Calculated properties

| compound | system | theory | remark | result |
|---|---|---|---|---|
| hydroxylated (101) face of α-cristobalite (SiO2) bearing 4.9 Q³ silanols per nm² | etch step (*O)2SiF2 + CH2F2(g) → (*O)SiF3 + *OCH2F (CH2F2 breaking the Si-O back bond; once the site has reacted with 1 HF), simulation cell of 1.63 nm² | rev-vdW-DF2//r²SCAN+rVV10 | not checked against measurements | reactant adsorption energy (negative if bound) -0.28 eV; ΔE (separated reactants → product) -0.03 eV; net energy change from non-interacting reactants to product at the preferred site among those tested -0.21 eV |
| Si0.5Ge0.5(100), with OH on each dimer's Si and H on its Ge, on alternate sides of the row | etch step (*Ge)2(*GeH)Si(OH) + HF(g) → (*Ge)2(*GeH)SiF + H2O(g) (HF replacing OH), at the Si that starts bonded to O at 1.66, Ge at 2.39, Ge at 2.39 and Ge at 2.46 Å, whose 1.66 Å bond breaks, 1.22 nm² cell | rev-vdW-DF2//r²SCAN+rVV10 | not checked against measurements; one random arrangement of the alloy | reactant adsorption energy (negative if bound) -0.66 eV; ΔE (separated reactants → separated products) -0.39 eV; energy of reaction from infinitely separated reactants to surface-bound products prior to desorption -0.82 eV; E_des of the gaseous product 0.43 eV |
| H-passivated Si(100)-(2×1), each dimer atom bonded to one H | reaction Si-H* + SiMe3Cl → Si-Cl* + SiHMe3 (ligand's swap with surface hydrogen), A = 1.18 nm² per surface cell | HSE06-D3(BJ)//r²SCAN+rVV10 | not checked against measurements | adsorption energy before reaction (negative if bound) -0.43 eV; ΔE_rxn from the separated reactants to the separated products 0.17 eV; E_rxn with the gaseous product still adsorbed, relative to the separated reactants -0.20 eV; ΔE_des of the gaseous product 0.37 eV |
| β-Si3N4(0001) at a coverage of 6.0 F nm⁻² plus 6.0 NH nm⁻² | ligand transfer F* + HCl → Cl* + HF, which hands Cl to a top Si atom (originally bonded to 3 N and 1 F), surface area of 1.50 nm² per cell | HSE06-D3(BJ)//r²SCAN+rVV10 | not checked against measurements | adsorption energy before reaction (negative if bound) -0.28 eV; ΔE_rxn (separated reactants → separated products) 0.48 eV; energy change from the separated reactants to the products as adsorbed, desorption not included 0.28 eV; energy change on desorption of the gaseous product 0.20 eV |